First-principles data

r2SCAN+rVV10 run on Rb₂Mo₃Tc₃Sb₃Se₃ (space group No. 6), no spin finished: formation energy = -0.47 eV per atom
r2SCAN meta-GGA run on SrBAsO₅ (11-20) surface (space group No. 144) finished: surface energy = 0.64 J/m²
r2SCAN meta-GGA run on TiNi2Rh (space group P4/mmm), (001) surface finished: surface energy = 2.63 J/m²
r2SCAN meta-GGA run on Ba₄Zn₃GeF₁₆ (space group No. 1) finished: volume = 15.5 Å³ per atom
r2SCAN meta-GGA run on ThCo (space group No. 221) finished: largest atomic moment = 1.54 μB, magnetisation = 0.29 T, size of the spin polarisation at Fermi level = 30 %, lead of parallel spins over the best other order = 6 meV per magnetic atom
r2SCAN meta-GGA run on ordered In₀.₇₅Ga₁.₂₅O₃ (space group No. 230) finished: electronic permittivity by r2SCAN = 4.19
r2SCAN meta-GGA run on Sr7Sn23Sb2O32 (space group P1), (110) surface finished: surface energy = 0.32 J/m²
r2SCAN meta-GGA run on MgV₂O₄ (space group No. 141) finished: magnetisation = 0.00 T, lead of parallel spins over the best other order = -33 meV per magnetic atom
r2SCAN meta-GGA run on Hf₁₀SnO₂₁ (space group No. 2) finished: calculated least direct gap = 3.33 eV
r2SCAN+U run on NiVO₄ (space group No. 2) finished: shear modulus = 93 GPa, Young's modulus = 232 GPa
r2SCAN+rVV10 run on Cs₂Mo₆Se₃S₃ (space group No. 147) finished: shear modulus = 21 GPa, Young's modulus = 52 GPa
r2SCAN meta-GGA run on LiZn₅Ti₁₂O₃₀ (space group No. 8) finished: bulk modulus = 166 GPa
r2SCAN+rVV10 run on RaPb₂TeSe₂ (01-12) surface (space group No. 164) finished: ionization potential = 4.48 eV
r2SCAN+rVV10 run on AlTe (space group No. 14) finished: net magnetic moment = 0.00 μB per atom
HSEsol run on In8Ga3AlAs12 (space group I-4) finished: net magnetic moment = 0.00 μB per atom
r2SCAN meta-GGA run on YCu₈ (space group No. 166) finished: formation energy = -0.10 eV per atom